[r2SCAN+D3(BJ)] LiCuCl3 (Cmc21, orthorhombic): maximum spin magnetic moment on a single atom = 0.567 μB
[optB86b-vdW] Ag2Cu7 (Immm, orthorhombic) (remark: doubtful: it includes the strain energy of another functional's geometry): formation energy per atom = 0.05 eV per atom